First-principles data

| compound | space group | case | functional | computed E_gap [eV] |
|---|---|---|---|---|
| Al5NAs3Sb | Cm, monoclinic | - | HSE06 | 0.00 |
| BClBrI | P21/m | -1% biaxial strain in the (010) plane | HSE06+D3 | 4.50 |
| Ge4SnO5 | I4, tetragonal | - | LDA | 0.70 |
| GaBN2 | P-4m2 | - | M05-2X | 7.37 |